Calculated properties

CdFeIn₈ (space group No. 21) was studied in WC, where its volume equals 24.5 Å³/atom.
ordered Ta₀.₅Nb₀.₅Te₂ (space group No. 164) was studied in PBE+D3(BJ), where its volume equals 25.4 Å³/atom.